First-principles data

r2SCAN meta-GGA predicts that SnSb11 (space group P3m1) has a lattice constant a of 4.311 Å and a lattice constant c of 23.35 Å.

r²SCAN+D3(BJ) predicts that orthorhombic SrThBr6 (space group Pmma, #51) has a lattice constant a of 9.228 Å, a lattice constant b of 4.388 Å, a lattice constant c of 11.85 Å, a density of 5.532 g/cm³, a mean distance to the nearest neighbour of 3.047 Å and a mean spacing of the layers of 11.85 Å.